According to r2SCAN+rVV10, chalcopyrite CdSiP$_2$ (remark: the highest polar mode's) has a TO(Γ) frequency of 484 1/cm.

At the BLYP level, PtSe$_2$ [No. 164] (remark: it relaxed far from the starting structure; the highest polar mode's) shows a TO(Γ) frequency of 210 1/cm.

Experimentally, TlCl (Pm-3m) has a zone-centre TO phonon of 64 cm⁻¹ (far-infrared spectroscopy). At the r2SCANh level, B2 TlCl shows a TO(Γ) frequency of 45.0 1/cm.

Experimentally, ZrO2 (Fm-3m) has a zone-centre TO phonon of 354 cm⁻¹ (fluorite). At the HSE06 level, cubic ZrO$_2$ shows a TO(Γ) frequency of 254 1/cm.

Experimentally, CuCl (F-43m) has a zone-centre TO phonon of 181 cm⁻¹ (single crystal). According to HSE06+D3, zinc-blende CuCl [F-43m] has a TO(Γ) frequency of 174 1/cm.

Measurements on CoO (Fm-3m) find a zone-centre TO phonon of 349 cm⁻¹ (infrared). According to r2SCAN0, rock-salt CoO has a TO(Γ) frequency of 368 1/cm.

Experimentally, CdO (Fm-3m) has a zone-centre TO phonon of 270 cm⁻¹ (cubic). At the r2SCANh level, CdO [No. 225] shows a TO(Γ) frequency of 267 1/cm.

When SrSe (Fm-3m) is measured, the zone-centre TO phonon is 141 cm⁻¹. At the optB88-vdW level, rock-salt SrSe [Fm-3m] shows a TO(Γ) frequency of 136 1/cm.

Experiment gives BN (F-43m) a zone-centre TO phonon of 1054.7 cm⁻¹ (cubic, zero-pressure intercept of linear pressure fit, Raman spectroscopy). At the r2SCAN level, BN [No. 216] shows a TO(Γ) frequency of 1044 1/cm.

Measurements on InP (F-43m) find a zone-centre TO phonon of 307 cm⁻¹ (ZnS structure, infrared reflectivity oscillator fit). According to PET-OMat, harmonic, on a structure that the potential relaxed and DFT didn't, InP has a TO(Γ) frequency of 284 1/cm.

Experimentally, MgS (Fm-3m) has a zone-centre TO phonon of 237 cm⁻¹ (NaCl type). At the OFR2 level, rock-salt MgS [Fm-3m] shows a TO(Γ) frequency of 249 1/cm.

According to revPBE, xenotime YPO$_4$ [No. 141] (remark: the highest polar mode's) has a TO(Γ) frequency of 996 1/cm.